DFT results

formula; method; remark; work of separation (WoS) [J/m²]
I4/mmm La2BiO2(101) on P21/c ZrO2(110); r2SCAN+rVV10; this method failed a lab check: work of separation; 1.50